Q: What does scalar-relativistic MP2 give for an isolated system of one neutral lithium atom and one neutral gold atom (lowest-energy state found, with respect to the isolated atoms) (remark: not checked against measurements)?
A: The interaction energy (0.9 Å apart) is 50.58 eV, the interaction energy (1 Å apart) is 31.64 eV, the interaction energy (1.1 Å apart) is 19.65 eV, the interaction energy (1.2 Å apart) is 11.93 eV, the interaction energy (1.3 Å apart) is 6.869 eV and the interaction energy (1.4 Å apart) is 3.476 eV.

Q: What does r2SCAN give for low-density amorphous InGaZnO4 (5.24 g/cm³) with one O atom replaced by Cl (at the oxygen site bound to gallium at 1.84 and 1.84 Å and to zinc at 2.04 Å before defect formation) (remark: a learned potential made the glass; not checked against measurements; one site in one model; in a larger cell the conduction band may take its electrons)?
A: The transition level below conduction band (+1/-1) is -0.90 eV.

Q: What does optB88-vdW//rev-vdW-DF2 give for SiH3N(CH3)2 adsorbed on Si-terminated tetragonal MoSi2(112) precovered with 12.1 O per nm² (1.24 nm² cell) (remark: the same calculation in rev-vdW-DF2 missed its lab check on clean surfaces; the surface itself rearranges; the layer has a lower arrangement that the search missed; may include a further rebuilding of the surface)?
A: The adsorption energy (negative if bound) is -1.60 eV and the change in adsorption energy from the clean surface (positive if weaker) is -0.30 eV.

Task: estimate the ωB97M-V//ωB97X-D3(BJ) result for the gas-phase dissociative electron attachment e⁻ + Ir(C5Me5)(CO)2 → Ir(CO)2⁻ + C5Me5 (remark: not checked against measurements).
Answer: thermochemical threshold energy at 0 K 2.44 eV

Task: estimate the scalar-relativistic r2SCAN result for an isolated pair of neutral B and K atoms (lowest electronic state found, relative to the separate atoms) (remark: not checked against measurements).
Answer: interaction energy (0.7 Å apart) 115.5 eV, interaction energy (0.8 Å apart) 72.48 eV, interaction energy (0.9 Å apart) 45.14 eV, interaction energy (1 Å apart) 28.40 eV, interaction energy (1.1 Å apart) 18.27 eV and interaction energy (1.2 Å apart) 12.11 eV

Q: What does r2SCAN ΔSCF on r2SCAN+rVV10 geometries give for a Cu atom (in C5H7CuO2; bonded to O, and to 3 Ru of the surface) of the adsorbed product of the step Cu(acac)2 → Cu(acac)* + acac* on pristine ruthenium (0001) substrate (adsorption density 0.99 nm⁻²) (remark: not checked against measurements; the product may have lower forms; less sure for a transition metal in a compound)?
A: The core-level Cu 2p3/2 binding-energy shift (relative to Cu bonded to 2 O and 2 C in gaseous Cu(hfac)(vtms), after adding the adsorbate-free surface's work function) is -2.52 eV, the initial-state part of the Cu 2p3/2 shift (relative to Cu bonded to 2 O and 2 C in gaseous Cu(hfac)(vtms), after adding the adsorbate-free surface's work function) is 0.13 eV and the final-state (screening) part of the Cu 2p3/2 shift (relative to Cu bonded to 2 O and 2 C in gaseous Cu(hfac)(vtms), after adding the adsorbate-free surface's work function) is -2.65 eV.

Q: What does PBEsol give for an isolated Cu adatom at an Bi-alloyed close-packed step edge on Cu(100) (Bi in alternate edge sites) (remark: the same calculation in r2SCAN+rVV10 missed its lab check on metal adatoms; the adatom is metastable, as it's lower once it enters or rearranges the surface; the added element's arrangement is assumed)?
A: The adsorption energy at the step's foot, from the free atom (negative if bound) is -3.720 eV.

Q: What does HSE06 give for B on Si's site next to a vacancy of N in β-Si3N4 (P63/m) (charge -1, spin 1/2, on the N site with 3 Si at a mean 1.73 Å, about Cs symmetry, nucleus: N with 3 Si at 1.71 to 1.81 Å, 1.81 Å from the atom with the most spin, mean of 2 alike) (remark: this charge is never the stable one)?
A: The net p spin on the atom (in its PAW sphere) is 0.004 electrons.

Q: What does HSE06 give for a defect pair of a vacancy on the O sublattice and a vacancy on the Mg sublattice (VO–VMg) in cubic magnesium monoxide (Fm-3m, cubic) (lowest-energy configuration for each charge state) (remark: the supercell may bias an open shell's anisotropy; not checked against measurements)?
A: The lowest principal value of the elastic dipole (positive if it expands the crystal) (charge -1, Fermi level at the valence band top) is 1.6 eV, the middle principal value of the elastic dipole (positive if it expands the crystal) (charge -1, Fermi level at the valence band top) is 4.6 eV and the highest principal value of the elastic dipole (positive if it expands the crystal) (charge -1, Fermi level at the valence band top) is 4.6 eV.

Task: estimate the LDA on r2SCAN geometries result for shear displacement of 1/2[1-10] across the (111) slip plane in cubic gallium(III) antimonide (F-43m, cubic) (on the shuffle plane, 3% out-of-plane stretch, constant-stress work term included) (remark: not checked against measurements).
Answer: unstable stacking fault energy (relaxed only along the normal) 889 mJ/m²

Q: What does ωB97M-V//ωB97X-D3(BJ) give for the gas-phase dissociation Ru(O2CH)⁻ → Ru⁻ + O2CH (remark: not checked against measurements; an atom's spin-orbit lowering may be too small)?
A: The dissociation energy at 0 K is 4.02 eV.

Q: What does transition-state theory on r2SCAN-D4//PBE0-D3(BJ) give for the gas-phase reaction Co(MeCp)(cod) + H2 → CoH(cod) + MeCpH (cod: 1,5-cyclooctadiene) (remark: not checked against measurements; the saddle lies below the separated products; a ground state's spin is unsure; the products need a change of spin; oxidative addition wasn't searched)?
A: The log10 of the rate per molecule in s⁻¹ under 100 Pa of the co-reactant (200 °C) is -18.5, the log10 of the rate per molecule in s⁻¹ under 100 Pa of the co-reactant (300 °C) is -14.4 and the log10 of the rate per molecule in s⁻¹ under 100 Pa of the co-reactant (400 °C) is -11.6.

Task: estimate the HISS result for one added water molecule (whole or as two hydroxyls) in amorphous In-Ga-Zn oxide (In:Ga:Zn = 3:2:1) (at a site beside a void where it rests at charge 0 as two hydroxyls, with O bonded to In at 2.11 Å, In at 2.14 Å, and O bonded to Zn at 1.99 Å, In at 2.06 Å) (remark: a learned potential made the glass; not checked against measurements, and a related check on crystals missed; one site in one model).
Answer: energy as two hydroxyls less that as the whole molecule -0.40 eV

Q: What does r2SCAN+rVV10 give for monoclinic P21/c Hf0.5Zr0.5O2 with 6.25% Si substitution on the cation sublattice and 3.12% uncompensated vacancies on the O sublattice (zero external stress, random alloy modelled by one Hf15Zr15Si2O62 SQS)?
A: The density is 7.697 g/cm³ and the effective polar phonon frequency is 345 cm-1.

Q: What does r2SCAN give for a single Li interstitial in amorphous SiOₓ, x = 1.75 (charge +1 e, most stable site in each amorphous cell, cell-averaged) (remark: the glass is a bond-switching model)?
A: The net spin moment is 0 μB.

Q: What does r2SCAN+rVV10 with PBEsol's Born charges and ε∞ give for perovskite SrTiO3 with 3 Ba for Sr in 4 formula units (lowest arrangement found, (111) film at 0% biaxial strain, space group Pm, pseudocubic axes a ≤ b ≤ c, single domain at 0 K and fixed strain) (remark: this method missed its lab check; for one orientation of the dopants; seems to include a switch that may be irreversible; the cell is polar, so this may be a frozen ferroelectric's response; omits the quantum motion that keeps real SrTiO3 non-polar)?
A: The permittivity between fields of ±1 MV/cm (normal to the film) is 181, the polarization induced by 1 MV/cm (normal to the film, in the stiffer sense) is 7.01 μC/cm² and the energy density stored at 1 MV/cm (normal to the film, in the stiffer sense) is 3.50 J/cm³.

Task: estimate the a collision-limit estimate on CCSD(T)//PBE0-D3(BJ) result for the gas-phase reaction RuCl3 → RuCl2 + Cl (remark: not checked against measurements; spin-orbit coupling is treated only roughly; the program warned about an electronic state).
Answer: log10 of an upper bound on the high-pressure rate constant in s⁻¹ (200 °C) -7.9, log10 of an upper bound on the high-pressure rate constant in s⁻¹ (300 °C) -3.8 and log10 of an upper bound on the high-pressure rate constant in s⁻¹ (400 °C) -1.0

Q: What does PBE0-D3(BJ)//ωB97X-D3(BJ) give for dissociative electron attachment to gas-phase AsH2I yielding H⁻ and AsHI (remark: not checked against measurements)?
A: The thermochemical threshold energy at 0 K is 2.24 eV.

Q: What does r2SCAN give for As substituting for Si at the Σ13 (510)[001] symmetric tilt grain boundary in diamond-cubic Si (substituting for Si 1.7 Å from the boundary plane, charge 0, one solute atom per 1.51 nm²) (remark: not checked against measurements; a carrier is delocalized, so it depends on the cell's size)?
A: The segregation energy from a substitutional site in bulk Si (negative if bound) is -0.15 eV.

Q: What does PBE0-D3(BJ)//ωB97X-D3(BJ) give for electron-impact polar dissociation of Pt(PF3) gas to PF3⁻ + Pt⁺ (remark: not checked against measurements; includes a large, rough spin-orbit shift)?
A: The thermochemical threshold energy at 0 K is 12.09 eV.

Q: What does r2SCAN give for an O atom (bonded to 1 In and 2 Ga at 1.83 to 2.08 Å) in amorphous oxide of In and Ga in the atomic ratio 1:5 (quenched structure 1, no defects) (remark: such values missed their lab check; a learned potential made the glass)?
A: The quadrupole coupling C_Q of ¹⁷O is 5.53 MHz and the field-gradient asymmetry η is 0.43.

Q: What does r2SCAN give for cubic elemental tantalum (Im-3m, cubic) (under uniaxial tension along [111], all other stress components relaxed)?
A: The Young's modulus (at small strain) is 196 GPa.

Q: What does r2SCAN give for monoclinic (P21/c) Hf0.5Zr0.5O2 (clamped to the polar phase's (001) plane at +3% biaxial strain, in its own lowest orientation, one quasi-random Hf16Zr16O64 cell) (remark: not checked against measurements)?
A: The mean static permittivity (at fixed strain) is 19.3, the static permittivity normal to the film (at fixed strain, with its long axis in the film's plane and its twofold axis in the film's plane) is 21.3, the mean optical permittivity is 4.69, the lowest principal static permittivity (at fixed strain) is 16.4, the middle principal static permittivity (at fixed strain) is 20.1 and the highest principal static permittivity (at fixed strain) is 21.4.

Task: estimate the a collision-limit estimate on PBE0-D3(BJ) result for the gas-phase reaction ReF6 → ReF5 + F (remark: not checked against measurements; spin-orbit coupling is treated only roughly).
Answer: log10 of an upper bound on the high-pressure rate constant in s⁻¹ (200 °C) -23.7, log10 of an upper bound on the high-pressure rate constant in s⁻¹ (300 °C) -16.5 and log10 of an upper bound on the high-pressure rate constant in s⁻¹ (400 °C) -11.4

Q: What does r2SCAN give for the Σ19 (532)[-111] symmetric tilt grain boundary in CsCl-type RhAl (remark: not checked against measurements)?
A: The work of separation is 3.21 J/m².

Q: What does scalar-relativistic CCSD(T) give for an isolated pair of neutral Be and S atoms (lowest electronic state found, head-on collision, by centre-of-mass energy) (remark: not checked against measurements)?
A: The distance of closest approach (at 1000 eV) is 0.2573 Å and the distance of closest approach (at 3000 eV) is 0.1374 Å.

Q: What does r2SCAN on r2SCAN+rVV10 geometries give for one CO molecule in low-density non-crystalline SiO2 (most stable site in a single supercell, center 3.02 Å from the nearest unperturbed host atom, shortest guest–host distance d(C–O) = 3.00 Å) (remark: not checked against measurements; the glass is a bond-switching model)?
A: The solution energy (from the free gas, negative if bound) is -0.08 eV.

Task: estimate the PBEsol (partly with r2SCAN force constants) + T-matrix and Boltzmann transport result for Cu at an interstitial site (Cu_i) in cubic diindium trioxide (charge state +1, free-carrier scattering neglected) (remark: the same calculation in r2SCAN missed its lab check on dopants that give free carriers; the defect's scattering is probably a little low; rough, as an atom is too loosely held to be harmonic).
Answer: lattice thermal conductivity at 300 K (1e17 defects/cm³) 12.7 W/(m K), lattice thermal conductivity at 300 K (1e18 defects/cm³) 12.4 W/(m K), lattice thermal conductivity at 300 K (1e19 defects/cm³) 10.6 W/(m K) and lattice thermal conductivity at 300 K (1e20 defects/cm³) 6.80 W/(m K)

Q: What does transition-state theory on r2SCAN+rVV10 give for the reaction [C5H4N]* + Mo(NtBu)2(NMe2)2 → NMe2* + [C5H4N]Mo(NtBu)2(NMe2)* (Mo(NtBu)2(NMe2)2 = bis(tert-butylimido)bis(dimethylamido)molybdenum) at a full inhibitor layer of pyridine (bound by pyridine → C5H4N* + ½ H2; 4.7 per nm²), less one molecule per cell, on clean (110) surface of tungsten (surface cell area 1.48 nm², p = 10 Pa) (remark: not checked against measurements; with estimated vibrations)?
A: The Arrhenius activation energy of the reaction from the adsorbed state (250 °C) is 2.47 eV, the log10 of the prefactor of the reaction from the adsorbed state in s⁻¹ (250 °C) is 9.3, the log10 of the rate constant of the reaction from the adsorbed state in s⁻¹ (250 °C) is -14.5, the log10 of the reverse rate constant in s⁻¹ (250 °C) is 3.6 and the log10 of the forward rate per site in s⁻¹, ignoring the reverse reaction (250 °C) is -19.4.

Task: estimate the RPBE on r2SCAN+rVV10 geometries result for one Cu atom on free-standing monolayer 1H-MoS2 with three empty S columns about one ring (remark: the same calculation in r2SCAN+rVV10 missed its lab check).
Answer: binding energy (at its deepest site, against the free atom, positive if bound) 3.14 eV, energy relative to the free atom (at the transition state for passing through) -1.42 eV, energy relative to an adatom on the pristine sheet (at its deepest site) -2.36 eV and energy relative to an adatom on the pristine sheet (at the transition state for passing through) -0.65 eV

Q: What does HSE06 (partly with r2SCAN force constants) + T-matrix and Boltzmann transport give for a substitutional Cu impurity at the Ga site (CuGa) in hexagonal gallium mononitride (1 × 10²⁰ cm⁻³ defects in the -1 charge state, 1 unpaired electron each, excluding scattering by free carriers) (remark: the same calculation in r2SCAN missed its lab check on dopants that give free carriers; the defect's scattering is probably a little low; leaves out scattering by the defect's spin or reorientation)?
A: The lattice thermal conductivity at 300 K (perpendicular to c) is 76.8 W/(m K) and the lattice thermal conductivity at 300 K (along c) is 79.2 W/(m K).

Task: estimate the r2SCAN+rVV10 result for Cu single atom + V_Se(top) in free-standing 1T-PtSe2 monolayer (at the site where it settles coming from above) (remark: this method missed its lab check).
Answer: height above the sheet's mid-plane 1.23 Å